1. half-Heusler TiPtGe [F-43m]: MS2 computed band gap E$_{g}$ 1.11 eV
2. Ti3MoIr2 [Cmmm], -0.5% biaxial strain in the (001) plane: r²SCAN+SOC computed band gap E$_{g}$ 0.00 eV
3. KCdCl$_{2}$Br [P4/mmm, #123]: DFT (LDA) computed band gap E$_{g}$ 1.12 eV
4. ordered SrBr$_{0.5}$Cl$_{0.5}$I [Cm, #8]: DFT-HSE06 computed band gap E$_{g}$ 5.09 eV